Cu(111) bonded to ZrO₂(001) (tetragonal zirconia type)
functional: r2SCAN+rVV10 with HSE06 band edges
electron barrier: 1.13 eV
expt.: Cu on ZrO2: Schottky barrier for electrons = 3.25 eV (ALD film on (100) Si, internal photoemission)